Simulation summary

Q: What does HISS give for a Si vacancy near the interface of SiO2 on 4H-SiC(11-20) (6.8 Å into the 4H-SiC from interface 2, at a site bonded to 4 C) (remark: one site in one model; the defect moves or rebonds away from this site; the same calculation in HSE06 missed its lab check)?
A: The effective electron correlation energy, U_eff, of the defect in charge state +1 is 0.85 eV, the effective electron correlation energy, U_eff, of the defect in charge state 0 is -0.32 eV and the effective electron correlation energy, U_eff, of the defect in charge state -1 is 0.83 eV.

Q: What does DD-PBE0 give for O interstitial defect in a low-density amorphous InGaZnO4 network (5.24 g cm⁻³) (at a site where it rests at charge 0 as a peroxide ion, with O bonded to Ga at 1.93 Å, Zn at 2.25 Å, In at 2.48 Å, and O bonded to Zn at 2.11 Å, In at 2.15 Å, Zn at 2.38 Å) (remark: a learned potential made the glass; not checked against measurements, and a related check on crystals missed; a single hole may be bound too weakly; one site in one model; a lower form of another sort isn't counted)?
A: The effective U of the defect is -0.75 eV.

Q: What does DFT-r2SCAN give for the nitrogen-on-oxygen substitutional defect in amorphous indium-gallium-zinc oxide (In:Ga:Zn molar ratio of 1:2:1) (mean over sites) (remark: a learned potential made the glass; not checked against measurements, and a related check on crystals missed; a single hole may be bound too weakly)?
A: The effective U of the defect is 0.32 eV.

Task: estimate the DFT-r2SCAN result for H_i close to the Si(001)–Si4O5N2 boundary (2.5 Å into the Si from interface 2, bonded to 2 Si at charge +1, bonded to 1 Si at charge -1) (remark: one site in one model; its depth differs with its charge; the same calculation in HSE06 missed its lab check).
Answer: effective electron correlation energy, U_eff, of the defect in charge state 0 -0.09 eV

Q: What does TASK give for an unsaturated bond on a Si atom bonded to three O atoms, close to the interface of SiO2 on Si(001) (3.1 Å into the amorphous SiO2 from interface 1) (remark: one site in one model; the same calculation in HSE06 missed its lab check)?
A: The effective electron correlation energy, U_eff, of the defect in charge state 0 is 1.97 eV.

Q: What does DFT-r2SCAN give for oxygen vacancy (V_O) close to the interface between amorphous Al2O3 and amorphous InGa3Zn2O8 (1.9 Å into the amorphous Al2O3 from interface 1, at a site bonded to 2 Al + 1 Ga) (remark: one site in one model; a nearby site is lower; a lower state of another sort isn't counted; a lower structure may be missing; the same calculation in HSE06 missed its lab check)?
A: The effective electron correlation energy, U_eff, of the defect in charge state +1 is -0.38 eV.

Task: estimate the DFT-r2SCAN result for amorphous Ga-Zn-O (Ga:Zn = 5:1) containing one interstitial O2 molecule (at a site beside a void where it rests at charge 0 as a triplet O2 molecule, with O bonded to Zn at 2.46 Å, and O bonded to no metal) (remark: a learned potential made the glass; not checked against measurements, and a related check on crystals missed; one site in one model).
Answer: effective U of the defect 0.15 eV

Task: estimate the DFT-r2SCAN result for oxygen vacancy (V_O) close to the interface between amorphous HfO2 and amorphous InGa3Zn2O8 (1.4 Å into the amorphous InGa3Zn2O8 from interface 1, at a site bonded to 2 Ga + 1 Hf) (remark: one site in one model; includes a wider rearrangement of the stack; not converged with the cell's size; a lower structure may be missing; the same calculation in HSE06 missed its lab check).
Answer: effective electron correlation energy, U_eff, of the defect in charge state +1 -1.84 eV

Task: estimate the DFT-HSE06 result for an interstitial O2 molecule in amorphous In-Ga-Zn oxide (In:Ga:Zn = 3:1:2) (at a site beside a void where it rests at charge 0 as a triplet O2 molecule, with O bonded to no metal, and O bonded to no metal) (remark: a learned potential made the glass; not checked against measurements, and a related check on crystals missed; one site in one model; includes a lasting rearrangement of the glass).
Answer: effective U of the defect 0.96 eV

Task: estimate the DFT-HSE06 result for N on O's site in amorphous In-Ga-Zn oxide (In:Ga:Zn = 1:3:2) (at an O site originally bonded to Ga at 1.84 Å, Zn at 1.88 Å, In at 2.22 Å) (remark: a learned potential made the glass; not checked against measurements, and a related check on crystals missed; a single hole may be bound too weakly; one site in one model).
Answer: effective U of the defect 0.32 eV

Task: estimate the DFT-HSE06 result for amorphous In-Ga-O (In:Ga = 3:1) containing one interstitial O2 molecule (at a site beside a void where it rests at charge 0 as a triplet O2 molecule, with O bonded to In at 2.57 Å, and O bonded to In at 2.47 Å) (remark: a learned potential made the glass; not checked against measurements, and a related check on crystals missed; one site in one model).
Answer: effective U of the defect 0.24 eV

Q: What does DFT-HSE06 give for N on O's site in amorphous In2O3 (mean over sites) (remark: a learned potential made the glass; not checked against measurements, and a related check on crystals missed; a single hole may be bound too weakly)?
A: The effective U of the defect is -0.15 eV.